DFT results

[Tersoff (force field)] ordered Ge0.25Si0.75 (space group P3m1), uniaxial strain ∥ [0001]: -0.8%: energy relative to the unstrained cell = 0.688 meV/atom, uniaxial stress, positive in tension = -1.334 GPa
[DFT-r2SCAN] La1 Rb1 S2 (space group R-3m), biaxially strained by -1.2% in the (10-10) plane: energy relative to the unstrained cell = 2.164 meV/atom, mean in-plane stress, positive in tension = -0.950 GPa
[DFT-PBEsol] chalcopyrite lithium indium ditelluride, biaxially strained by +3% in the (001) plane: energy relative to the unstrained cell = 4.483 meV/atom, mean in-plane stress, positive in tension = 0.648 GPa
[DFT-PBEsol] Al1 Ga1 N1 P1 (space group P3m1), ε_biax = -3% in the (10-10) plane, all other strains zero: energy relative to the unstrained cell = 25.72 meV/atom, mean in-plane stress, positive in tension = -9.406 GPa
[PET-OMAD-S (machine-learned potential)] ordered Hf0.5Ti0.5Si (space group Pmc21), biaxially strained by -1% in the (001) plane: energy relative to the unstrained cell = 2.525 meV/atom, mean in-plane stress, positive in tension = -2.591 GPa
[PET-OMAD-S (machine-learned potential)] Mg3 N6 Si2 Sn1 (space group P31m), biaxially strained by +1% in the (11-20) plane: energy relative to the unstrained cell = 1.939 meV/atom, mean in-plane stress, positive in tension = 2.633 GPa
[DFT-PBEsol] Ge2 Se3 Sn4 Te3 (space group P3m1), +4.5% shear deformation between [0001] and [11-20]: energy relative to the unstrained cell = 6.539 meV/atom, shear stress = 1.804 GPa
[PET-OMat-S (machine-learned potential)] Co2 Mn1 Pb2 Ru1 (space group P-3m1), uniaxial strain ∥ [1-100]: +0.75%: energy relative to the unstrained cell = 0.348 meV/atom, uniaxial stress, positive in tension = 0.925 GPa
[DFT-r2SCAN] Ti2S3O (space group Amm2), -1.6% uniaxial strain along [010] (remark: doubtful: it includes the strain energy of another functional's geometry): energy relative to the unstrained cell = 5.595 meV/atom
[DFT-r2SCAN] pyrochlore bismuth ruthenium oxide, biaxially strained by -1.5% in the (110) plane: energy relative to the unstrained cell = 6.890 meV/atom, mean in-plane stress, positive in tension = -5.756 GPa
[DFT-PBE] HfZr3O8 (space group Amm2), -3% biaxial strain in the (001) plane: energy relative to the unstrained cell = 37.73 meV/atom, mean in-plane stress, positive in tension = -17.93 GPa
[DFT-PBEsol] Cu2InGaO4 (space group C2/m), +2% uniaxial strain along [001], other dimensions held: energy relative to the unstrained cell = 2.865 meV/atom, uniaxial stress, positive in tension = 4.052 GPa
[PET-OMat-S (machine-learned potential)] Cu1 Li1 Mn2 O4 (space group P-1), biaxially strained by -2.4% in the (001) plane: energy relative to the unstrained cell = 9.566 meV/atom, mean in-plane stress, positive in tension = -5.365 GPa
[PET-OMat-S (machine-learned potential)] copper chromium disulfide (CuCrS2) (space group R3m), biaxially strained by +2% in the (0001) plane: energy relative to the unstrained cell = 6.109 meV/atom, mean in-plane stress, positive in tension = 2.917 GPa
[MACE-MPA-0 (machine-learned potential)] Ti4GaAl3 (space group Pmmm), +0.5% biaxial strain in the (010) plane: energy relative to the unstrained cell = 0.602 meV/atom, mean in-plane stress, positive in tension = 1.220 GPa
[PET-OMAD-S (machine-learned potential)] C1 Hf2 N2 Zr1 (space group Imm2), ε_biax = +2% in the (001) plane, all other strains zero: energy relative to the unstrained cell = 16.32 meV/atom, mean in-plane stress, positive in tension = 10.70 GPa